DFT results

TlZnCl3 (Cc), neutral Cl vacancy (site 3 of 3), 30-atom cell
functional: DD-PBE0
computed gap between filled and empty levels: 3.130 eV
net spin moment of the cell: 1 μB
largest spin moment on one atom: 0.158 μB

TiTaNbRu₃ (P4mm), (1 1 0) surface plane, thickness t = 6.5 Å
functional: vdW-DF2
remark: doubtful: it includes the strain energy of another functional's geometry
surface energy: 1.88 J/m2